Q: What does ωB97M-V/SMD//B3LYP-D4 give for INT2 for Zr–O bond cleavage in ZrF3-OZr(OH)3 (ZrO2 cluster model) by aqueous HF2⁻ (3 further explicit waters, etchant at 1 mol/L, a path on which the metal first binds the new group; at this point: with the bond whole and a new group other than water on the metal)?
A: The Zr(central)–O(leaving) Wiberg index is 0.72, the q_IAO(central Zr) is 1.82 e and the IAO atomic charge on the departing O atom is -0.85 e.

Q: What does ωB97M-V/SMD//B3LYP-D4 give for the transition state in the aqueous cleavage of the Zr-O bond of Zr(OH)2F-OZr(OH)3 (a cluster model of ZrO2) by water (3 further explicit waters, in pure water, hydrolysis; at this point: Zr-O breaks)?
A: The Zr(central)–O(leaving) Wiberg index is 0.05, the q_IAO(central Zr) is 1.86 e and the IAO atomic charge on the departing O atom is -0.84 e.

Q: What does ωB97M-V/SMD//B3LYP-D4 give for the third transition state in the aqueous cleavage of the Zr-O bond of Zr(OH)3-OZr(OH)3 (a cluster model of ZrO2) by two HF (3 further explicit waters, etchant at 1 mol/L, its parts already together, a path on which the metal first binds the new group; at this point: 2 H transfers)?
A: The Zr(central)–O(leaving) Wiberg index is 0.31, the q_IAO(central Zr) is 1.80 e and the IAO atomic charge on the departing O atom is -0.77 e.

Task: estimate the ωB97M-V/SMD//B3LYP-D4 result for the third transition state in the aqueous cleavage of the Zr-O bond of ZrF3-OZr(OH)3 (a cluster model of ZrO2) by HF2⁻ (3 further explicit waters, etchant at 1 mol/L, a path on which the metal first binds the new group; at this point: 2 H transfers).
Answer: Zr(central)–O(leaving) Wiberg index 0.66, q_IAO(central Zr) 1.83 e and IAO atomic charge on the departing O atom -0.89 e

Q: What does ωB97M-V/SMD//B3LYP-D4 give for the first transition state in the aqueous cleavage of the Zr-O bond of ZrF3-OZr(OH)3 (a cluster model of ZrO2) by H2O2 (keeping its O-O bond) (3 further explicit waters, etchant at 1 mol/L, a path on which the metal first binds the new group; at this point: Zr-O forms)?
A: The Zr(central)–O(leaving) Wiberg index is 0.44, the q_IAO(central Zr) is 1.95 e, the IAO atomic charge on the departing O atom is -0.82 e and the Wiberg index of the developing Zr···O bond is 0.05.

Task: estimate the ωB97M-V/SMD//B3LYP-D4 result for the 1st TS of Zr-O scission in ZrO2 wet etching (etchant HCl, water solvent, cluster model ZrF3-OZr(OH)3) (3 further explicit waters, etchant at 1 mol/L, its parts already together, a path on which the metal first binds the new group; at this point: Zr-Cl forms).
Answer: Zr(central)–O(leaving) Wiberg index 0.62, q_IAO(central Zr) 1.96 e, IAO atomic charge on the departing O atom -0.80 e and Wiberg index of the developing Zr···Cl bond 0.09

Task: estimate the ωB97M-V/SMD//B3LYP-D4 result for the intermediate (INT) along the aqueous-phase pathway for Zr–O bond breaking by F⁻ in the ZrF3-OZr(OH)3 cluster model of ZrO2 (3 further explicit waters, etchant at 1 mol/L, a path on which the metal first binds the new group; at this point: with the bond whole and a new group other than water on the metal).
Answer: Zr(central)–O(leaving) Wiberg index 0.44, q_IAO(central Zr) 1.85 e and IAO atomic charge on the departing O atom -0.84 e

Q: What does ωB97M-V/SMD//B3LYP-D4 give for the aqueous Zr–O cleavage intermediate of Zr(OH)3-OZr(OH)3 (cluster model for ZrO2) with HF as the attacking reagent (3 further explicit waters, etchant at 1 mol/L, a path on which the metal first binds the new group; at this point: with the bond whole and a new group other than water on the metal)?
A: The Zr(central)–O(leaving) Wiberg index is 0.48, the q_IAO(central Zr) is 1.77 e, the IAO atomic charge on the departing O atom is -0.84 e and the Zr-F Wiberg bond order (new bond) is 0.64.

Q: What does ωB97M-V/SMD//B3LYP-D4 give for the first intermediate in the aqueous cleavage of the Zr-O bond of Zr(OH)3-OZr(OH)3 (a cluster model of ZrO2) by H2O2 (keeping its O-O bond) (3 further explicit waters, etchant at 1 mol/L, a path on which the metal first binds the new group; at this point: with the bond whole and a new group other than water on the metal)?
A: The Zr(central)–O(leaving) Wiberg index is 1.05, the q_IAO(central Zr) is 1.77 e and the IAO atomic charge on the departing O atom is -0.83 e.

Q: What does ωB97M-V/SMD//B3LYP-D4 give for ZrF3–OZr(OH)3 in an aqueous environment (before any attack on the bond shown by the dash)?
A: The Zr(central)–O(leaving) Wiberg index is 1.05, the q_IAO(central Zr) is 2.01 e, the IAO atomic charge on the departing O atom is -0.82 e, the E(HOMO) is -11.290 eV and the lowest virtual orbital energy εL (possibly a diffuse state) is 0.469 eV.

Task: estimate the ωB97M-V/SMD//B3LYP-D4 result for the first transition state in the aqueous cleavage of the Zr-O bond of Zr(OH)3-OZr(OH)3 (a cluster model of ZrO2) by NH3 (3 further explicit waters, etchant at 1 mol/L, a path on which the metal first binds the new group; at this point: Zr-N forms).
Answer: Zr(central)–O(leaving) Wiberg index 0.43, q_IAO(central Zr) 1.76 e, IAO atomic charge on the departing O atom -0.83 e and Wiberg index of the developing Zr···N bond 0.07

Q: What does ωB97M-V/SMD//B3LYP-D4 give for the first intermediate in the aqueous cleavage of the Zr-O bond of Zr(OH)3-OSi(OH)3 (a cluster model of a silicate of Zr) by HF (3 further explicit waters, etchant at 1 mol/L, a path on which the metal first binds the new group; at this point: with the bond whole and a new group other than water on the metal)?
A: The Zr(central)–O(leaving) Wiberg index is 0.70, the q_IAO(central Zr) is 1.77 e, the IAO atomic charge on the departing O atom is -0.98 e and the Zr-F Wiberg bond order (new bond) is 0.63.

Q: What does ωB97M-V/SMD//B3LYP-D4 give for the third intermediate in the aqueous cleavage of the Zr-O bond of Zr(OH)3-OSi(OH)3 (a cluster model of a silicate of Zr) by HF2⁻ (3 further explicit waters, etchant at 1 mol/L, a path on which the metal first binds the new group; at this point: with the bond whole and a new group other than water on the metal)?
A: The Zr(central)–O(leaving) Wiberg index is 0.27, the q_IAO(central Zr) is 1.75 e and the IAO atomic charge on the departing O atom is -0.87 e.